According to LAK on r2SCAN geometries, a Ga atom (bonded to 4 O; 3.81 Å from the defect) at an O vacancy holding one H (charge +1; as H on metal; the missing O was bonded to 3 In; nearest metals In at 2.1 Å, In at 2.1 Å, In at 2.2 Å, Zn at 2.9 Å and Ga at 3.4 Å) in amorphous InGaZnO$_{4}$ quenched at 3 K/ps (remark: such values missed their lab check; a learned potential made the glass) has a ⁷¹Ga C_Q of -18.1 MHz.